Calculated properties

Task: estimate the EAM (force field) result for Mg5Zr4 [I4/mmm].
Answer: shear modulus (VRH average) 27.81 GPa, Young's modulus (Voigt–Reuss–Hill average) 74.82 GPa, single-crystal elastic constant C11 118.8 GPa, single-crystal elastic constant C12 40.92 GPa, single-crystal elastic constant C13 78.04 GPa and single-crystal elastic constant C33 100.8 GPa

Q: What does SevenNet-l3i5 (machine-learned potential) give for orthorhombic Ca2Ni [Cmcm]?
A: The shear modulus (VRH average) is 12.93 GPa, the Young's modulus (Voigt–Reuss–Hill average) is 33.99 GPa, the Voigt-Reuss-Hill Poisson ratio ν_VRH is 0.315, the longitudinal acoustic velocity (polycrystalline average) is 4.186 km s⁻¹, the isotropic aggregate VS is 2.176 km s⁻¹ and the elastic Debye temperature θD is 238.3 K.

Task: estimate the MACE-MPA-0 (machine-learned potential) result for tetragonal RhCu4Zn5 [P4/mmm].
Answer: shear modulus (VRH average) 42.86 GPa, Young's modulus (Voigt–Reuss–Hill average) 115.0 GPa, single-crystal elastic constant C11 141.4 GPa, single-crystal elastic constant C12 113.3 GPa, single-crystal elastic constant C13 109.0 GPa and single-crystal elastic constant C33 140.4 GPa

Task: estimate the MACE-MPA-0 (machine-learned potential) result for monoclinic KScTi2O6 [C2/c].
Answer: shear modulus (VRH average) 23.78 GPa, Young's modulus (Voigt–Reuss–Hill average) 62.91 GPa, Voigt-Reuss-Hill Poisson ratio ν_VRH 0.323, longitudinal acoustic velocity (polycrystalline average) 5.667 km s⁻¹, isotropic aggregate VS 2.899 km s⁻¹ and elastic Debye temperature θD 382.2 K

Task: estimate the MACE-MPA-0 (machine-learned potential) result for NaBaNb2O6 [P4/mmm].
Answer: shear modulus (VRH average) 84.22 GPa, Young's modulus (Voigt–Reuss–Hill average) 215.4 GPa, single-crystal elastic constant C11 272.3 GPa, single-crystal elastic constant C12 134.6 GPa, single-crystal elastic constant C13 81.61 GPa and single-crystal elastic constant C33 320.2 GPa

Task: estimate the MACE-MPA-0 (machine-learned potential) result for tetragonal ZrTiPd [I4mm].
Answer: shear modulus (VRH average) 36.96 GPa, Young's modulus (Voigt–Reuss–Hill average) 100.7 GPa, single-crystal elastic constant C11 175.9 GPa, single-crystal elastic constant C12 85.32 GPa, single-crystal elastic constant C13 109.0 GPa and single-crystal elastic constant C33 141.2 GPa

Task: estimate the PET-OMat-S (machine-learned potential) result for orthorhombic NbVMoSi [Ama2].
Answer: shear modulus (VRH average) 97.49 GPa, Young's modulus (Voigt–Reuss–Hill average) 250.0 GPa, maximum zone-centre vibrational frequency of the computational cell 310.5 cm^-1, enthalpy of mixing ΔH_mix from the P42/mmc end members V2MoSi and Nb2MoSi 18.74 meV atom⁻¹, Voigt-Reuss-Hill Poisson ratio ν_VRH 0.282 and longitudinal acoustic velocity (polycrystalline average) 6.553 km s⁻¹

Task: estimate the PET-OMat-S (machine-learned potential) result for orthorhombic PdGeSe [Pca2_1].
Answer: shear modulus (VRH average) 39.10 GPa, Young's modulus (Voigt–Reuss–Hill average) 103.1 GPa, maximum zone-centre vibrational frequency of the computational cell 228.8 cm^-1, Voigt-Reuss-Hill Poisson ratio ν_VRH 0.319, longitudinal acoustic velocity (polycrystalline average) 4.442 km s⁻¹ and isotropic aggregate VS 2.292 km s⁻¹

Task: estimate the EAM (force field) result for tetragonal AgCu3 [P4/nmm].
Answer: shear modulus (VRH average) 46.31 GPa, Young's modulus (Voigt–Reuss–Hill average) 125.1 GPa, single-crystal elastic constant C11 227.6 GPa, single-crystal elastic constant C12 85.72 GPa, single-crystal elastic constant C13 123.7 GPa and single-crystal elastic constant C33 149.6 GPa

Q: What does PET-OMat-S+D3(BJ) (machine-learned potential) give for KAuBr3 [C2/m]?
A: The shear modulus (VRH average) is 5.62 GPa, the Young's modulus (Voigt–Reuss–Hill average) is 15.08 GPa, the Voigt-Reuss-Hill Poisson ratio ν_VRH is 0.341, the longitudinal acoustic velocity (polycrystalline average) is 2.166 km s⁻¹, the isotropic aggregate VS is 1.064 km s⁻¹ and the elastic Debye temperature θD is 112.3 K.

Task: estimate the MACE-MPA-0 (machine-learned potential) result for monoclinic Bi2Sb2AsP3 [Cm].
Answer: shear modulus (VRH average) 14.76 GPa, Young's modulus (Voigt–Reuss–Hill average) 39.04 GPa, maximum zone-centre vibrational frequency of the computational cell 225.8 cm^-1, enthalpy of mixing ΔH_mix from the Pm end members BiSbAs2 and BiSbP2 0.593 meV atom⁻¹, Voigt-Reuss-Hill Poisson ratio ν_VRH 0.322 and longitudinal acoustic velocity (polycrystalline average) 2.930 km s⁻¹

Task: estimate the PET-OMat-S (machine-learned potential) result for triclinic Ir4Pt4CuNi5 [P-1].
Answer: shear modulus (VRH average) 99.77 GPa, Young's modulus (Voigt–Reuss–Hill average) 262.2 GPa, maximum zone-centre vibrational frequency of the computational cell 249.1 cm^-1, enthalpy of mixing ΔH_mix from the C2/m end members Ir2Pt2Cu3 and Ir2Pt2Ni3 -4.967 meV atom⁻¹, Voigt-Reuss-Hill Poisson ratio ν_VRH 0.314 and longitudinal acoustic velocity (polycrystalline average) 4.680 km s⁻¹

Task: estimate the DFT-r2SCAN result for trigonal RuAgCu2 [P3m1] (remark: doubtful).
Answer: shear modulus (VRH average) 58.26 GPa, Young's modulus (Voigt–Reuss–Hill average) 156.2 GPa, single-crystal elastic constant C11 273.2 GPa, single-crystal elastic constant C12 142.1 GPa, single-crystal elastic constant C13 97.47 GPa and single-crystal elastic constant C33 256.9 GPa

Q: What does DFT-r2SCAN give for chalcopyrite zinc germanium phosphide?
A: The shear modulus (VRH average) is 55.36 GPa, the Young's modulus (Voigt–Reuss–Hill average) is 136.3 GPa, the single-crystal elastic constant C11 is 135.6 GPa, the single-crystal elastic constant C12 is 57.41 GPa, the single-crystal elastic constant C13 is 59.50 GPa and the single-crystal elastic constant C33 is 135.5 GPa.

Task: estimate the MACE-MPA-0 (machine-learned potential) result for tetragonal SrCa2Zn2 [I4/mmm].
Answer: shear modulus (VRH average) 9.63 GPa, Young's modulus (Voigt–Reuss–Hill average) 25.49 GPa, single-crystal elastic constant C11 28.54 GPa, single-crystal elastic constant C12 21.19 GPa, single-crystal elastic constant C13 19.53 GPa and single-crystal elastic constant C33 41.84 GPa

Q: What does PET-OMat-S (machine-learned potential) give for monoclinic MgCdZnSe2S [C2]?
A: The shear modulus (VRH average) is 19.41 GPa, the Young's modulus (Voigt–Reuss–Hill average) is 51.64 GPa, the maximum zone-centre vibrational frequency of the computational cell is 325.8 cm^-1, the enthalpy of mixing ΔH_mix from the Imm2 end members MgCdZnS3 and MgCdZnSe3 is 7.581 meV atom⁻¹, the Voigt-Reuss-Hill Poisson ratio ν_VRH is 0.331 and the longitudinal acoustic velocity (polycrystalline average) is 4.239 km s⁻¹.